{"compound": "dissociative ionization of gas-phase TiClI by electron impact to give TiI⁺ + Cl + 2e⁻", "method": "CCSD(T)//ωB97X-D3(BJ)", "remark": "not checked against measurements", "reaction threshold energy from thermochemistry at 0 K [eV]": 11.91}
{"compound": "Sn_6/(2×2)-O/Ru(0001) (θ_O = 0.25 ML, O at hcp sites)", "system": "lowest-energy isomer identified, without surface reaction", "method": "DFT (PBEsol)", "remark": "the same calculation in r2SCAN+rVV10 missed its lab check; a larger cell may hold a lower, longer shape; the program warned about an electronic state", "average energy per atom needed to remove all atoms of the cluster from the surface to vacuum as free atoms [eV]": 4.40}
{"compound": "gas-phase reaction Pt(EtCp)2 → Pt(EtCp) + EtCp", "method": "a collision-limit estimate on PBE0-D3(BJ)", "remark": "not checked against measurements", "upper bound on log10(k∞/s⁻¹) at 200 °C": -13.9, "upper bound on log10(k∞/s⁻¹) at 300 °C": -7.7, "upper bound on log10(k∞/s⁻¹) at 400 °C": -3.3}
{"compound": "hydroxylated MgO(111), with 13.1 bridging OH per nm²", "system": "reaction OH* + aniline → NHPh* + H2O (surface group's replacement), 0.91 nm² cell", "method": "ωB97M-V//r²SCAN+rVV10", "remark": "not checked against measurements", "precursor-state adsorption energy before reaction (negative = bound) [eV]": -0.59}
{"compound": "bare (111) face of copper", "system": "inhibitor layer of pyridine (bound by pyridine → C5H4N* + ½ H2), 1.48 nm² supercell", "method": "rev-vdW-DF2//r²SCAN+rVV10", "remark": "r2SCAN+rVV10 missed its lab check on layers' densities and losses; the full layer is unfavourable at 200 °C and 100 Pa", "saturation density of molecules, until sites are exhausted or further molecules bind over 0.5 eV more weakly than the first [molecules per nm²]": 4.7}
{"compound": "bare monoclinic HfO2(-111)", "system": "Cl atom (bonded to Si, and to Hf of the surface; one of 2 alike) of intact adsorbed SiCl4, coverage 0.76 per nm²", "method": "PBEsol ΔSCF on r²SCAN+rVV10 geometries", "remark": "its lab check passed, but had no case like this; at best metastable, as a reacted form is lower", "Cl 2p3/2 core-level binding energy (CLBE, from the surface's pre-adsorption vacuum level, aligned to one measured peak) [eV]": 204.43}
{"compound": "conversion of PtF* + H* to Pt* + HF* on the Si termination of PtSi(011) (cell axes b < a < c)", "method": "rev-vdW-DF2", "remark": "this method puts whole depositions too far uphill", "reaction energy with each species adsorbed separately [eV]": 0.61}
{"compound": "one Sb adatom on free-standing monolayer 1H-MoS2 with a 21.8° pentagon-heptagon tilt boundary containing Mo-Mo bonds", "method": "rev-vdW-DF2 on r²SCAN+rVV10 geometries", "remark": "the same calculation in r2SCAN+rVV10 missed its lab check", "binding energy at the most stable site, relative to the free atom (positive = bound) [eV]": 2.08, "lowest-energy-site energy with respect to an adatom on the pristine monolayer [eV]": -1.58}
{"compound": "reaction Rh(EtCp)* → Rh* + (EtCp)* on Rh(111)", "method": "rev-vdW-DF2", "remark": "this method missed its lab check; DFT didn't follow the whole path", "reaction barrier measured from the adsorbed reactant [eV]": 0.99}
{"compound": "amorphous mixed oxide of indium, gallium and zinc in the atomic proportions 2:3:1", "system": "Ga atom (with a share of the trapped electrons; neighbours O at 1.91, 1.98, 1.98 and 2.03 Å; nearest metal In at 2.83 Å; 3.22 Å from the defect) at interstitial H (charge -1; as a hydroxyl; nearest metals Ga at 2.5 Å, Ga at 2.6 Å, Ga at 2.6 Å, In at 2.9 Å and In at 2.9 Å)", "method": "LAK on r²SCAN geometries", "remark": "such values missed their lab check; a learned potential made the glass; it may ionize in a larger cell; metals trap two of the electrons, and in HSE06 such forms are almost never as stable as charge +1", "NQCC C_Q for Ga-71 [MHz]": 14.5, "EFG asymmetry parameter η": 0.81}
{"compound": "HfO2 with an interfacial layer of SiO2 on Si0.75Ge0.25(001) strained to match silicon", "system": "interstitial H (charge -1; 2.2 Å into the amorphous SiO2 from the Si0.75Ge0.25/SiO2 interface at the channel's upper face; nearest its centre are H at 0.0 Å, Si at 1.5 Å and O at 2.5 Å) in a stack", "method": "PBEsol on HSE06 geometries", "remark": "atoms' shifts narrowly missed their lab check; one small model of the interface; the alloy is an ordered stand-in; includes a wider rearrangement of the stack; atoms move off their sites", "initial-state Si 2p BE with the defect minus that without it, for one atom 1.5 Å from the defect center [eV]": -0.36, "change in O 1s binding energy on introducing the defect (initial-state model, 3-atom average at 2.5 Å from the defect centre) [eV]": -0.04, "initial-state O 1s BE with the defect minus that without it, for one atom 2.6 Å from the defect center [eV]": 0.00, "change in O 1s binding energy on introducing the defect (initial-state model, single atom, lower in value of 2 kinds of site 3.1 Å from the defect centre) [eV]": -0.13, "initial-state O 1s core-electron binding energy shift (ΔCEBE) induced by the defect on one atom lying 3.1 Å from its centre, the higher in value of 2 classes at that radius [eV]": 0.05, "initial-state Si 2p BE with the defect minus that without it, for one atom 3.2 Å from the defect center [eV]": -0.09}
{"compound": "perovskite BaTiO3 supercell of 8 formula units with 1 Ti replaced by Y and another 1 by Nb", "system": "lowest-energy configuration found, relaxed to zero stress, space group Cm", "method": "DFT (PBEsol)", "remark": "not checked against measurements", "minimum Γ-point optical phonon wavenumber (40-atom cell, without LO/TO splitting) [cm^-1]": 80, "frequency of the hardest optical Γ mode in the 40-atom cell with no LO-TO correction [cm^-1]": 821}
{"compound": "dissociative attachment process e + BOF2 → O⁻ + BF2 in the gas phase", "method": "r²SCAN-D4//ωB97X-D3(BJ)", "remark": "not checked against measurements", "reaction threshold energy from thermochemistry at 0 K [eV]": 4.22}
{"compound": "InGaZnO4", "space_group": "P2/m", "system": "H–vacancy defect pair (H(i)–v(Ga)), Ga/Zn row ordering, q = -2, point group Cs", "method": "HSE06 at r²SCAN's lattice", "length of the defect's H-O bond [angstrom]": 0.978, "H···O distance from the defect H atom to the nearest acceptor it points toward [angstrom]": 2.096}
{"compound": "AlH3(NEtMe2) adsorbed on hydroxylated α-Al2O3(0001), with 15.3 bridging OH per nm²", "system": "intact molecule, surface coverage 0.73 nm^-2", "method": "r²SCAN+rVV10", "minimum Al-O distance between adsorbate Al and surface O [angstrom]": 1.99, "largest-magnitude change in Al-N bond length on adsorption (signed) [angstrom]": 0.182, "largest-magnitude change in Al-H bond length on adsorption (signed) [angstrom]": 0.036, "largest-magnitude change in C-N bond length on adsorption (signed) [angstrom]": -0.011}
{"compound": "rutile GeO2", "space_group": "P42/mnm", "system": "Na in an interstitial position (Na(i)), Δμ_i = 0 for all elements, relative to the elemental phases", "method": "HSE06 hybrid DFT", "remark": "a lower state may be missing; not checked against measurements", "formation energy (E_F = E_g/2) [eV]": 1.51, "most stable charge state with the Fermi level at midgap [e]": 1, "formation energy E_f of the defect with charge +1 for a Fermi level at the top of the valence band [eV]": -0.40}